First-principles data

CuPtCo2 (space group Pmmm) | EAM (force field) | lowest optical phonon at the zone centre (negative if imaginary) 87.39 cm⁻¹
Sn3La4 (space group R-3) | PET-OMAD-S (machine-learned potential) (remark: doubtful: it relaxed to a cell whose proportions differ from the given one's by over 8%) | lowest optical phonon at the zone centre (negative if imaginary) 39.24 cm⁻¹
Cr2Se2ClI (space group Pmm2) | rev-vdW-DF2 | lowest optical phonon at the zone centre (negative if imaginary) 53.25 cm⁻¹
Pd3Se2 (space group R32) | HSEsol | lowest optical phonon at the zone centre (negative if imaginary) 121.2 cm⁻¹